{"compound": "α-cristobalite SiO2(101) with 4.9 single silanols per nm²", "system": "Sb atom (in I2Sb; bonded to 2 I, and to O of the surface) of the adsorbed product of the step O-H* + SbI3 → O-SbI2* + HI, coverage 0.61 per nm²", "method": "HSE06 ΔSCF on r2SCAN+rVV10 geometries", "remark": "not checked against measurements; the product may have lower forms; less sure, as electrons probably drifted into a level that the hole pulls down", "Sb 3d5/2 core-level shift with respect to Sb bound to 3 I atoms in gaseous SbI3 [eV]": -0.31}